Computed values

Q: What does r2SCAN give for ordered PbSi₁.₅Ge₁.₅C in R3m?
A: The electronic DOS in a window of about ±0.2 eV centered on the Fermi energy is 0.181 states/eV per atom.

Q: What does HSE06 give for rock-salt SnTe in Fm-3m?
A: The calculated band gap Eg is 0.2 eV.
In the lab, it shows a band gap of 0.18 eV (NaCl type, at L).

Task: estimate the r2SCAN result for the scandium aluminum phosphide ScAlP₂ in P3m1.
Answer: CBM effective mass 0.91 m_e

Q: What does rev-vdW-DF2 give for SnGe3Se2S2 in Pm (+3% biaxial strain in the (001) plane, other dimensions held)?
A: The hole effective mass (harmonic mean over directions) is 0.644 m_e, the E_strained − E_unstrained is 10.53 meV atom⁻¹ and the ⟨σ∥⟩ (tension positive) is 2.367 GPa.

Task: estimate the r2SCAN result for the ruthenium nickel tin silicide RuNiSnSi in Pmn2₁ (+1.6% (100) biaxial strain).
Answer: electronic DOS in a window of about ±0.2 eV centered on the Fermi energy 0.428 states/eV per atom

Task: estimate the r2SCAN result for Pb2HfTiO6 in R3m.
Answer: mean atomic volume 13 Å^3/atom

Q: What does PBE give for AlBP₂ in P3̄m1 (P = 6 GPa)?
A: The electronic DOS in a window of about ±0.2 eV centered on the Fermi energy is 0.282 states/eV per atom.

Q: What does AM05 give for SnSi₂O₆ in C2?
A: The mean atomic volume is 14 Å^3/atom.

Q: What does PET-MAD-S 1.6 (machine-learned potential) give for intermetallic In₂GaBi₃ in Imm2?
A: The minimum optical phonon frequency ω_min at the Γ point (imaginary modes negative) is 35.04 cm⁻¹.

Q: What does rSCAN give for the yttrium scandium aluminum oxide Y₂ScAlO₆ in P6̄m2 (remark: doubtful: it includes the strain energy of another functional's geometry)?
A: The formation enthalpy is -3.7 eV atom⁻¹.

Task: estimate the revPBE result for CaFe2S4 in I41/amd.
Answer: net magnetization 0.0 μB/atom

Task: estimate the PBE result for PtPdSi in P42/mmc.
Answer: electronic DOS in a window of about ±0.4 eV centered on the Fermi energy 0.378 states/eV per atom and energy difference ΔE with respect to the F4̄3m ordered configuration 4.193 meV atom⁻¹

Q: What does PBEsol give for the magnesium cobalt oxide MgCo₃O₄ in P2/m (-2.4% uniaxial strain parallel to [010])?
A: The mean atomic volume is 9 Å^3/atom.

Q: What does PET-OMat-S (machine-learned potential) give for intermetallic W₃Re in Immm (-1.6% uniaxial strain parallel to [010])?
A: The mean atomic volume is 16 Å^3/atom.

Task: estimate the LDA result for TiTaAl6 in Cmmm (-1.5% biaxial strain in the (001) plane).
Answer: mean atomic volume 15 Å^3/atom

Task: estimate the LDA result for GeO in Pmn2₁.
Answer: CBM effective mass 0.38 m_e